Hf2FePtSb2 (space group I-42d), +2.4% biaxial strain in the (001) plane, other dimensions held | MACE-MPA-0 (machine-learned potential) | energy relative to the unstrained structure: 20.14 meV atom⁻¹ | ⟨σ_∥⟩ (tension positive): 6.200 GPa
trigonal ordered Hg₀.₃₇₅Zn₀.₆₂₅S₀.₇₅Se₀.₂₅ (space group P3m1), biaxially strained by -0.8% in the (0001) plane | optPBE-vdW | energy relative to the unstrained structure: 1.046 meV atom⁻¹ | ⟨σ_∥⟩ (tension positive): -0.765 GPa
tetragonal BaSr₂Ti₃O₉ (space group P4/mmm), under biaxial strain of +1% in the (100) plane, other dimensions fixed | DFT (PBEsol) | energy relative to the unstrained structure: 2.840 meV atom⁻¹ | ⟨σ_∥⟩ (tension positive): 4.168 GPa
hexagonal Na₃Sc₃Ga₂N₆ (space group P6̄), biaxially strained by +1.6% in the (0001) plane | r2SCAN meta-GGA | energy relative to the unstrained structure: 3.179 meV atom⁻¹ | ⟨σ_∥⟩ (tension positive): 2.360 GPa
hexagonal Ag₉InSn₂ (space group P6̄m2), biaxially strained by +1.5% in the (0001) plane | DFT (PBEsol) (remark: doubtful) | energy relative to the unstrained structure: 3.812 meV atom⁻¹
rhombohedral Nb₂V₃Mo (space group R3̄m), biaxially strained by -2% in the (0001) plane | HSE06 hybrid DFT | energy relative to the unstrained structure: 12.71 meV atom⁻¹ | ⟨σ_∥⟩ (tension positive): -6.646 GPa
tetragonal Fe₅BGe₂ (space group I4/mcm), biaxially strained by +1% in the (100) plane | PET-OMat-S (machine-learned potential) | energy relative to the unstrained structure: 1.493 meV atom⁻¹ | ⟨σ_∥⟩ (tension positive): 2.082 GPa
tetragonal Sr₄Ti₃O₁₀ (space group I4/mmm), [110], [001] shear strain component = +1.5% | PET-MAD-S 1.6+D3(BJ) (machine-learned potential) | energy relative to the unstrained structure: 0.749 meV atom⁻¹ | tangential stress: 1.300 GPa